β-Ga2O3 (space group C2/m), P on O's site, charge +2, spin 1/2, on the O site with 3 Ga at a mean 1.91 Å, about C1 symmetry, nucleus: O with 3 Ga at 1.82 to 1.92 Å, 3.07 Å from the atom with the most spin | HSE06 (remark: this charge is never the stable one) | smallest-magnitude principal value of the ¹⁷O hyperfine tensor: -7.90 MHz | oxygen-17 hyperfine interaction tensor eigenvalue with the middle absolute value: -8.05 MHz | ¹⁷O HFC principal value A$_{ii}$ (greatest in magnitude): -23.3 MHz | core contribution to the ¹⁷O Fermi contact term: 3.93 MHz
α-quartz SiO$_{2}$ (space group P3$_{2}$21), Fe$_{\mathrm{Si}}$, charge 0, spin 2, about C2 symmetry, nucleus: Fe with 4 O at 1.74 to 1.76 Å, part of the defect and with the most spin | r2SCAN on HSE06 geometries | Voronoi atomic spin population ρ: 3.314 electrons
gaseous Si(CH3)3(NHSiH2NHSiH2N(CH3)2) | ωB97X-D3(BJ) | electric dipole moment: 0.50 D
Ru (0001), bare, reaction RuCpEt(CO)2 → Ru(C5H5)Et(CO)* + CO* (RuCpEt(CO)2 = dicarbonyl(cyclopentadienyl)(ethyl)ruthenium) at a full inhibitor layer of butanethiol (bound by BuSH → C4H9S* + ½ H2; 5.7 per nm²), less one molecule per cell,, in-plane cell area 1.57 nm², pressure of the gas 10 Pa | transition-state theory on rev-vdW-DF2//r2SCAN+rVV10 (remark: not checked against measurements; from a constrained structure, not a true saddle; the inhibitors move aside, over an unknown barrier; the top may be a constrained point on the way into the layer; with estimated vibrations) | log10 of the rate constant from the adsorbed state in s⁻¹ at 250 °C: -3.5
formation of cyclo[CCH(O)CH$_{2}$CH$_{2}$CCHCH$_{2}$CH]* and H* from cyclo[CCH(O)CH$_{2}$CH$_{2}$CCHCH$_{2}$CH$_{2}$]* on the Ir(111) facet | RPBE//rev-vdW-DF2 | forward barrier E$_{a}$,fwd, referenced to the adsorbed reactant: 0.23 eV
gaseous SiF(SH), name: fluoro(sulfanyl)silicon | ωB97X-D3(BJ) | Si partial atomic charge (Hirshfeld): 0.27 e | F partial atomic charge (Hirshfeld): -0.21 e | Hirshfeld charge on the SH ligand: -0.07 e
NF$_{3}$ on non-crystalline Si$_{3}$N$_{4}$ with surface densities of 4.3 NH$_{2}$ and 4.3 NH per nm², adsorbed without dissociation, 0.86/nm² | ωB97M-V//r2SCAN+rVV10 (remark: not checked against measurements; one small patch, and a learned potential made the glass; the surface is metastable, as it has a lower form; at best metastable, as a reacted form is lower in r2SCAN+rVV10) | E$_{ad}$ (negative values indicate attraction to the surface): -0.28 eV
bare (110)-oriented molybdenum surface, C atom (in C2H6N; bonded to 3 H and N; one of 2 alike) of the adsorbed product of the step SiMe3* → SiMe2* + Me* (earlier: SiMe3(NMe2) dissociates at its bond to NMe2), at a coverage of 0.89/nm² | r2SCAN+rVV10 (remark: the product may have lower forms) | bond length d(C-H): 1.10 angstrom | bond length d(C-N): 1.47 angstrom | height along the surface normal, measured from the adsorbate-free slab's topmost heavy atom: 2.7 angstrom
an isolated pair of neutral S and Hf atoms, lowest electronic state found, classical scattering by the repulsive part of the potential, by centre-of-mass energy | scalar-relativistic Hartree-Fock (remark: not checked against measurements) | transport cross section at 100 eV: 4.14 Å² | transport cross section at 300 eV: 2.52 Å² | transport cross section at 1000 eV: 1.31 Å² | transport cross section at 3000 eV: 0.673 Å²
(001)-oriented polar orthorhombic Hf$_{0.5}$Zr$_{0.5}$O$_{2}$ (space group Pca2_1) between short-circuited (110)-oriented molybdenum electrodes, abrupt-interface single-domain slab with 8 cation planes, ordered cation arrangement, film lattice imposed in plane on bcc Mo, zero of polarization at cubic fluorite, 1/2 H inserted at the top interface per topmost cation, P toward the bottom electrode | PBEsol on r2SCAN+rVV10 geometries (remark: not checked against measurements; includes any change in the interface's reconstruction) | energy change from the stoichiometric interface (relative to H2 at 0 K, uncorrected): -0.48 eV per H added
layered hexagonal (held flat) Ga0.75Sc0.25N with Lu on 4.17% of the cation sites, stress-free, one quasi-random Ga34Sc12Lu2N48 cell | r²SCAN (remark: not checked against measurements) | E − E$_{wz}$: 251.1 meV per formula unit
wurtzite ZnO, Ta$_{\mathrm{Zn}}$ | DD-RSH-CAM (remark: this charge state isn't settled) | Ta–O nearest-neighbour bond length for charge +3: 1.85 angstrom | Ta off-site displacement, q = +3: 0.04 angstrom
loss of one Br atom from adsorbed SiBr$_{3}$N(CH$_{3}$)$_{2}$ to the surface, forming SiBr$_{2}$N(CH$_{3}$)$_{2}$* and Br*, on Si-terminated TaSi$_{2}$(10$\bar{1}$2) | r2SCAN+rVV10//rev-vdW-DF2 (remark: the same calculation in rev-vdW-DF2 missed its lab check) | forward barrier E$_{a}$,fwd, referenced to the adsorbed reactant: 0.55 eV | transition-state energy referenced to the vapour-phase reactant: -0.26 eV
aqueous oxidation of the Si-Si bond of SiH2-SiH2 in the ring SiH2(SiH2)3 (a cluster model of amorphous silicon) by HO2⁻, stepwise oxidation mechanism, 3 additional explicit waters, etchant concentration 1 mol/L | DLPNO-CCSD(T)/CBS//B3LYP-D4 plus ωB97M-V/SMD solvation (remark: this method missed its lab check; the change with temperature is unreliable) | log10 of the reaction rate per bond in 1/s from the Eyring equation at 80 °C with 1 M etchant: 7.2
NiAl (CsCl structure) Σ3 (112)[1$\bar{1}$0] STGB containing W substituted for Al, 2.49 at/nm² of solute | r²SCAN | d$_{min}$(W-Ni): 2.47 angstrom | d$_{min}$(W-Al): 2.58 angstrom | Bader charge on the tungsten solute: -0.03 e | expansion normal to the boundary relative to the clean boundary: 0.06 angstrom
an NbOI2-type monolayer of NbOCl2, in a form that is antipolar, with alternate rows of cells reversed, on the polar form's lattice | LDA (remark: not checked against measurements) | ΔE relative to the polar phase: 0.4 meV per 8-atom cell
ZnGaInO$_{4}$ (space group P2/m), N$_{\mathrm{O}}$–Al$_{\mathrm{Zn}}$, cation-ordered phase, lowest-total-energy configuration at each defect charge | DD-r2SCAN (remark: not checked against measurements) | lowest eigenvalue of the elastic dipole tensor in charge state 0 (positive for lattice expansion): -6.6 eV | intermediate principal elastic dipole component, charge 0 (sign convention: positive = expansive): -5.9 eV | maximum eigenvalue of the elastic dipole tensor P$_{ij}$ for q = 0 (positive = expansive): -2.6 eV
*HCO → *CH + *O over W(110) | harmonic transition-state theory on rev-vdW-DF2 (remark: this method missed its lab check on barriers) | lg(k$_{fwd}$/s⁻¹) at 200 °C: 11.6 | lg(k$_{fwd}$/s⁻¹) at 300 °C: 11.9 | lg(k$_{fwd}$/s⁻¹) at 400 °C: 12.1 | log10 of the reverse rate coefficient in s⁻¹ per surface site at 300 °C, for unit coverages of the reacting species: -5.9
aqueous cleavage of the Si-O bond of Si(OPO(OH)2)(OSiH3)2-OSiH3 (a cluster model of SiO2) by water (helped by H3PO4), microsolvated by 3 extra waters, 1 mol/L etchant, associative route | LC-ωPBE-D3(BJ)/SMD//B3LYP-D4 (remark: this method missed its lab check) | relative Gibbs energy of the pre-reactive complex (25 °C, separated reactants as zero): -9.7 kJ mol⁻¹ | Gibbs free energy of the first transition state (Si-O bond formation) relative to the separated reactants at 25 °C: 36.9 kJ mol⁻¹ | free energy of intermediate 1 (adduct) at 25 °C with respect to the separated reactants: 34.1 kJ mol⁻¹ | Gibbs free energy change from the isolated reactants to the second transition state (involving 2 H transfers) at 25 °C: 34.8 kJ mol⁻¹ | relative free energy at 25 °C of the adduct formed as the second intermediate, with the sum of the isolated reactants set to zero: 25.6 kJ mol⁻¹ | Gibbs energy of the third reaction intermediate (adduct) minus the summed Gibbs energies of the individual reactants at 25 °C: 32.3 kJ mol⁻¹
NiSi (space group Pnma), bound B–vacancy pair, with the vacancy on the Ni site, | PBEsol on rescaled r2SCAN geometries (remark: not checked against measurements) | common logarithm of the vacancy content per matrix atom that puts half of the B in B–vacancy complexes at 100 °C: -13.3 | common logarithm of the vacancy content per matrix atom that puts half of the B in B–vacancy complexes at 400 °C: -7.5 | common logarithm of the vacancy content per matrix atom that puts half of the B in B–vacancy complexes at 800 °C: -4.7
dissociative attachment of a free electron to PF$_{4}$ (gas phase, products PF$_{3}$⁻ and F) | PBE0-D3(BJ)//ωB97X-D3(BJ) (remark: not checked against measurements) | reaction threshold energy from thermochemistry at 0 K: 2.68 eV
3C-GaP, O$_{\mathrm{P}}$, charge state -1 | r²SCAN | O–Ga distance to the 4 nearest Ga neighbors: 2.10 angstrom | force constant k of the O–Ga stretch (4 nearest Ga atoms): 2.1 eV/Å²
Zr single atom + V_S(top) in free-standing 1T-SnS$_{2}$ monolayer | r2SCAN+rVV10 (remark: this method missed its lab check; a lower state that displaces an atom of the sheet isn't counted) | maximum binding energy over all sites, relative to the free atom (positive = bound): 8.92 eV | energy at the most stable site relative to bulk Zr: -2.97 eV | relative energy of the deepest site (zero: adatom on pristine sheet): -2.80 eV
4H-SiC (space group P63mc), Sc on Si's site, on the quasi-cubic site of Si, net spin 1 μB at charge 0 and 0 μB at charge -1 | HSE06 (remark: such values missed their lab check) | ΔE$_{rel}$ at q = 0, initial geometry q = -1: 0.34 eV | Huang–Rhys factor for lattice relaxation after the charge-state change -1 → 0, evaluated in charge state 0: 6.2 | effective phonon frequency ħΩ for charge state 0 in the 0/-1 configuration coordinate diagram: 47 meV | ΔE$_{rel}$ at q = -1, initial geometry q = 0: 0.44 eV | Huang–Rhys factor for lattice relaxation after the charge-state change 0 → -1, evaluated in charge state -1: 7.7 | effective phonon frequency ħΩ for charge state -1 in the 0/-1 configuration coordinate diagram: 51 meV
the product complex of the gas-phase ligand exchange InF3 + AlCl3 → InClF2 + AlCl2F, singlet | PW6B95-D3(BJ)//ωB97X-D3(BJ) (remark: not checked against measurements) | enthalpy relative to the separated reactants at 298 K: -295.9 kJ mol⁻¹
4H polytype of SiC (P6₃mc) with arsenic substituted for 6.25% of its silicon atoms (3.0×10²¹ dopants per cm³), periodic supercell, dopant charge state q = 0, k site next to 4 C, undoped r2SCAN cell parameters, site point group 3m, SOC not included | r²SCAN (remark: the same calculation in HSE06 missed its lab check; another form is close in energy, and other methods may prefer it) | optical m* for n-type carriers: 0.522 m_e | bare plasma energy: 2.83 eV
amorphous Ga-Zn oxide (Ga:Zn = 5:1), O vacancy holding one H (charge 0; as H on metal; the missing O was bonded to 3 Ga; nearest metals Ga at 1.8 Å, Ga at 1.9 Å, Ga at 2.8 Å, Ga at 2.9 Å and Zn at 3.4 Å) | HSE06 on r2SCAN geometries (remark: not checked against measurements; a learned potential made the glass; the structure isn't a minimum in HSE06; this form is never the stable one in HSE06) | standard deviation σ of the entire In, Ga and H hyperfine pattern in ESR: 79.9 mT | standard deviation of the complete electron paramagnetic resonance line shape from hyperfine coupling to all indium, gallium and hydrogen nuclei but the single largest contributor: 14.7 mT | normalized participation ratio of the spin density (~170-atom cell): 0.039
Ir(CH$_{2}$CHCH$_{2}$)(CO) adsorbed at the (011) face of IrSi with Si termination (axis convention b < a < c) | rev-vdW-DF2 | net atoms-in-molecules (AIM) charge of the adsorbate: -0.96 e | ΔΦ upon adsorption (1 adsorbate per 1.57 nm²): -0.28 eV | highest unscaled harmonic adsorbate frequency ω$_{max}$: 3099 cm⁻¹
CoSi (space group P2$_{1}$3), free-standing (100) slab, 0.66 nm thick,, thickness 12 atomic layers, each face terminated by Co and Si and cut 0.87 Å above the subsurface Co/Si layer, ordered N adatoms on the top face only, areal density 5.2 nm⁻² | PBEsol on rescaled r2SCAN geometries (remark: this method missed its lab check on elements' work functions) | average work function of the top and bottom surfaces: 4.88 eV
gas-phase reaction GaH3 → GaH2 + H | ωB97M-V//PBE0-D3(BJ) (remark: not checked against measurements) | enthalpy of bond dissociation at 298 K: 336.7 kJ mol⁻¹ | free energy change ΔG for the reaction at 298 K, 1 bar: 300 kJ mol⁻¹ | free energy change ΔG for the reaction at 500 K, 1 bar: 275 kJ mol⁻¹ | free energy change ΔG for the reaction at 700 K, 1 bar: 249 kJ mol⁻¹
gaseous Mo(iPrCp)2H2⁺, doublet, cation of: dihydridobis(isopropylcyclopentadienyl)molybdenum | ωB97X-D3(BJ) | Mo partial atomic charge (Hirshfeld): 0.52 e | Hirshfeld charge on each isopropylcyclopentadienyl ligand: 0.29 e | lowest Hirshfeld charge on a terminal H atom bonded to the central Mo: -0.05 e | most positive Hirshfeld partial charge on a single terminal H at the Mo centre: -0.04 e | spin population (Hirshfeld) of the molybdenum atom: 0.84 | Hirshfeld spin population on each isopropylcyclopentadienyl ligand: 0.07
amorphous In-Ga oxide (In:Ga = 1:2), O atom (bonded to 2 In and 1 Ga; 2.68 Å from the defect) at interstitial H (charge -1; as H on metal; nearest metals Ga at 1.5 Å, In at 3.0 Å, In at 3.0 Å, Ga at 3.1 Å and Ga at 3.2 Å) | r²SCAN (remark: not checked against measurements; a learned potential made the glass; usually not the lowest form at this charge; without the cell's charged background, about 0.2 eV higher per unit of positive charge; with the core hole its sign may differ) | O 1s binding energy shift without final-state effects, relative to the O average in the defect-free film: -0.40 eV | ΔE$_{B}$(O 1s, initial state) with respect to the same site in the defect-free cell: 0.04 eV